| Crystal | Symmetry | System | Method | Result |
|---|---|---|---|---|
| NbSe4V | Cmmm, #65 | ε_biax = -1% in the (001) plane | LDA | electronic DOS in a window of about ±0.2 eV centered on the Fermi energy 0.762 states/eV per atom; highest spin magnetic moment among all atomic sites 0.000 Bohr magnetons |
| ordered Si0.375Ge0.625 | P-43m, #215 | - | LDA | lowest Γ-point phonon frequency excluding acoustic modes (imaginary reported as negative) 89.09 cm^-1 |
| Fe2O6SrTi | P4/mmm, #123 | - | HSE06 | highest spin magnetic moment among all atomic sites 3.953 Bohr magnetons |
| ordered Sn0.5Ge0.5O2 | Cmmm, #65 | +2% uniaxial deformation along [001] | rigid-ion Morse (force field) | elastic strain energy 4.697 meV per atom; σ_uniaxial (tensile > 0) 6.994 GPa |